DFT results

Y₂Ni₄AlSi₃ in P4̄m2, under biaxial strain of +1.6% in the (001) plane, other dimensions fixed
functional: r2SCAN meta-GGA
remark: doubtful
DOS within ~0.2 eV of E_F: 0.503 states/eV per atom

LaIrIn2 in Cmcm
functional: optB88-vdW
DOS within ~0.2 eV of E_F: 0.636 states/eV per atom

Nb₃B₄ in Immm
functional: DFT (PBEsol)
DOS within ~0.2 eV of E_F: 0.288 states/eV per atom
VRH shear modulus G: 217.8 GPa
isotropic Young's modulus in the Voigt–Reuss–Hill (VRH) scheme: 522.1 GPa
Hill-averaged Poisson ratio: 0.199
v_L (polycrystal): 8.834 km/s
polycrystalline transverse sound velocity: 5.418 km/s

Co₃PdNi₄ in Cm
functional: r2SCAN meta-GGA
DOS within ~0.2 eV of E_F: 0.899 states/eV per atom
DOS spin polarization near E_F: -69.61 %
largest atomic spin magnetic moment: 2.004 μB

MnS₂ in P4₂/mnm
functional: r2SCAN meta-GGA
DOS within ~0.2 eV of E_F: 0.369 states/eV per atom
largest atomic spin magnetic moment: 2.503 μB
experiment: MnS2 (Pa-3): ordered moment 5 μB (for Mn, 4.2 K)

CaAgGa₃ in I4mm, same cell size and shape as BaAgGa₃
functional: PBEsol+SOC
DOS within ~0.2 eV of E_F: 0.384 states/eV per atom

Nb3Ga2 in P4/mbm, on the lattice of Hf3Ga2
functional: vdW-DF3-opt2
DOS within ~0.2 eV of E_F: 0.494 states/eV per atom

CdNbPt₂ in P4/mmm
functional: TPSS
DOS within ~0.2 eV of E_F: 0.410 states/eV per atom
average Fermi velocity: 6.220 10⁵ m/s

Zr₂Co₃Ni in R3̄m, biaxial ε_∥ = +1.5%, (101̄0) plane
functional: optB88-vdW
DOS within ~0.2 eV of E_F: 1.282 states/eV per atom

Fr₂AgCl₆ in Fm3̄m
functional: r2SCAN meta-GGA
DOS within ~0.2 eV of E_F: 0.632 states/eV per atom

SrPd₂AsP₃ in Imm2, under biaxial strain of +1.6% in the (010) plane, other dimensions fixed
functional: DFT-LDA
DOS within ~0.2 eV of E_F: 0.218 states/eV per atom
strain energy: 7.056 meV/atom
average in-plane normal stress (+ tensile, − compressive): 3.419 GPa

NbPt in Pmma, +3.6% shear strain between [010] and [001]
functional: HSE06 hybrid DFT
DOS within ~0.2 eV of E_F: 0.538 states/eV per atom
average Fermi velocity: 7.336 10⁵ m/s